Q: What does DFT-r2SCAN give for an In atom (with a share of the trapped electrons; neighbours O at 2.11, 2.17 and 2.19 Å; nearest metal In at 2.80 Å; 3.25 Å from the defect) at interstitial H (charge -1; as a hydroxyl; nearest metals In at 2.6 Å, In at 2.6 Å, In at 3.0 Å, In at 3.0 Å and Ga at 3.2 Å) in amorphous In-Ga-O with In:Ga = 3:1 (remark: a learned potential made the glass; it may ionize in a larger cell; metals trap two of the electrons, and in HSE06 such forms are almost never as stable as charge +1; includes a lasting rearrangement of the glass)?
A: The change in atomic-sphere s occupancy Δn_s (same atom, with the defect minus without) is 0.27.

Task: estimate the DFT-r2SCAN result for a Ga atom (with a share of the trapped electrons; neighbours O at 1.87, 1.89 and 1.93 Å; nearest metal Zn at 2.43 Å; 4.1 Å from the defect) at interstitial H (charge -1; as a hydroxyl; nearest metals Ga at 2.3 Å, Zn at 2.4 Å, Zn at 2.6 Å, Zn at 2.7 Å and Zn at 3.0 Å) in amorphous Ga-Zn-O with Ga:Zn = 1:2 (remark: a learned potential made the glass; metals trap two of the electrons, and in HSE06 such forms are almost never as stable as charge +1; includes a lasting rearrangement of the glass).
Answer: change in atomic-sphere s occupancy Δn_s (same atom, with the defect minus without) 0.10

Task: estimate the DFT-r2SCAN result for an In atom (with a share of the trapped electrons; neighbours O at 2.14, 2.14, 2.14 and 2.61 Å; nearest metal In at 2.86 Å; 1.62 Å from the defect) at an O vacancy with one H 2.6 Å away (charge -1; as H on metal; the missing O was bonded to 2 In and 2 Zn; the metals nearest to the vacant site are In at 1.6 Å, In at 2.0 Å, Zn at 2.2 Å, Zn at 2.3 Å and Ga at 3.4 Å) in InGaZnO₄ in a low-density amorphous state at 5.24 g/cm³ (remark: a learned potential made the glass; metals trap two of the electrons, and in HSE06 such forms are almost never as stable as charge +1).
Answer: change in atomic-sphere s occupancy Δn_s (same atom, with the defect minus without) 0.16

Task: estimate the DFT-r2SCAN result for an In atom (with a share of the trapped electrons; neighbours O at 2.12, 2.19, 2.19, 2.32 and 2.34 Å; nearest metal In at 2.87 Å; 2.07 Å from the defect) at an O vacancy holding one H (charge -1; as H on metal; the missing O was bonded to 3 In; nearest metals In at 1.8 Å, In at 2.1 Å, In at 2.7 Å, In at 3.5 Å and In at 3.6 Å) in amorphous In-Zn-O with In:Zn = 2:1 (remark: a learned potential made the glass; it may ionize in a larger cell; metals trap two of the electrons, and in HSE06 such forms are almost never as stable as charge +1).
Answer: change in atomic-sphere s occupancy Δn_s (same atom, with the defect minus without) 0.09

Q: What does DFT-r2SCAN give for an In atom (with a share of the trapped electrons; neighbours O at 2.08, 2.15, 2.27 and 2.33 Å; nearest metal In at 2.83 Å; 1.94 Å from the defect) at an O vacancy (charge 0; the missing O was bonded to 2 In and 1 Ga; nearest metals In at 1.7 Å, In at 1.9 Å, Ga at 2.0 Å, In at 3.6 Å and In at 3.8 Å) in amorphous In-Ga-O with In:Ga = 2:1 (remark: a learned potential made the glass)?
A: The change in atomic-sphere s occupancy Δn_s (same atom, with the defect minus without) is 0.11.

Task: estimate the DFT-r2SCAN result for an In atom (with a share of the trapped electrons; neighbours O at 2.15, 2.21, 2.27, 2.36 and 2.36 Å; nearest metal In at 2.74 Å; 2.72 Å from the defect) at interstitial H (charge -1; as a hydroxyl; nearest metals Ga at 2.4 Å, In at 2.6 Å, In at 2.7 Å, In at 2.7 Å and In at 3.2 Å) in amorphous 10:1:1 indium-gallium-zinc oxide (remark: a learned potential made the glass; metals trap two of the electrons, and in HSE06 such forms are almost never as stable as charge +1; includes a lasting rearrangement of the glass).
Answer: change in atomic-sphere s occupancy Δn_s (same atom, with the defect minus without) 0.08

Task: estimate the DFT-r2SCAN result for an In atom (with a share of the trapped electrons; neighbours O at 2.08, 2.13, 2.27 and 2.44 Å; nearest metal In at 2.90 Å; 1.73 Å from the defect) at an O vacancy (charge 0; the missing O was bonded to 3 In; nearest metals In at 1.7 Å, In at 2.1 Å, In at 2.5 Å, In at 3.1 Å and In at 3.1 Å) in amorphous 4:1:1 indium-gallium-zinc oxide (remark: a learned potential made the glass; it may ionize in a larger cell).
Answer: change in atomic-sphere s occupancy Δn_s (same atom, with the defect minus without) 0.12

Task: estimate the DFT-r2SCAN result for a Zn atom (with a share of the trapped electrons; neighbours O at 1.95, 1.96 and 2.01 Å; nearest metal In at 2.77 Å; 2.07 Å from the defect) at an O vacancy (charge 0; the missing O was bonded to 2 In and 2 Zn; nearest metals In at 1.7 Å, Zn at 1.9 Å, Zn at 2.1 Å, In at 2.9 Å and Zn at 3.2 Å) in amorphous In-Zn oxide (In:Zn = 1:5) (remark: a learned potential made the glass; it may ionize in a larger cell).
Answer: change in atomic-sphere s occupancy Δn_s (same atom, with the defect minus without) 0.05

Q: What does DFT-r2SCAN give for a Zn atom (with a share of the trapped electrons; neighbours O at 2.00, 2.03 and 2.03 Å; nearest metal Ga at 2.36 Å; 2.88 Å from the defect) at interstitial H (charge -1; as a hydroxyl; nearest metals Ga at 2.5 Å, Ga at 2.6 Å, Zn at 2.6 Å, Zn at 2.9 Å and Zn at 3.4 Å) in amorphous Ga-Zn oxide (Ga:Zn = 1:1) (remark: a learned potential made the glass; metals trap two of the electrons; includes a lasting rearrangement of the glass)?
A: The change in atomic-sphere s occupancy Δn_s (same atom, with the defect minus without) is 0.10.

Task: estimate the DFT-r2SCAN result for an In atom (with a share of the trapped electrons; neighbours O at 2.21, 2.22, 2.23, 2.27 and 2.46 Å; nearest metal Ga at 3.02 Å; 5.73 Å from the defect) at an O vacancy holding one H (charge -1; as H on metal; the missing O was bonded to 2 In and 2 Zn; nearest metals Zn at 1.8 Å, Zn at 1.9 Å, In at 2.4 Å, In at 3.1 Å and Zn at 3.5 Å) in amorphous In-Ga-Zn oxide (In:Ga:Zn = 2:1:3) (remark: a learned potential made the glass; the structure isn't a minimum in HSE06; it may ionize in a larger cell; metals trap two of the electrons, and in HSE06 such forms are almost never as stable as charge +1).
Answer: change in atomic-sphere s occupancy Δn_s (same atom, with the defect minus without) 0.07

Q: What does DFT-r2SCAN give for an In atom (with a share of the trapped electrons; neighbours O at 2.09, 2.18, 2.23 and 2.42 Å; nearest metal Ga at 2.58 Å; 3.24 Å from the defect) at an O vacancy holding one H (charge -1; as H on metal; the missing O was bonded to 3 Ga; nearest metals Ga at 1.7 Å, Ga at 1.8 Å, Ga at 2.2 Å, In at 3.2 Å and Ga at 3.4 Å) in amorphous In-Ga-O with In:Ga = 1:5 (remark: a learned potential made the glass; metals trap two of the electrons, and in HSE06 such forms are almost never as stable as charge +1)?
A: The change in atomic-sphere s occupancy Δn_s (same atom, with the defect minus without) is 0.16.

Q: What does DFT-r2SCAN give for a Ga atom (with a share of the trapped electrons; neighbours O at 1.80, 1.83, 1.85 and 1.88 Å; nearest metal Ga at 2.90 Å; 2.29 Å from the defect) at an O vacancy (charge 0; the missing O was bonded to 4 Ga; nearest metals Ga at 2.0 Å, Ga at 2.1 Å, Ga at 2.3 Å, Ga at 2.3 Å and Ga at 3.1 Å) in a-Ga₂O₃ (remark: a learned potential made the glass)?
A: The change in atomic-sphere s occupancy Δn_s (same atom, with the defect minus without) is 0.04.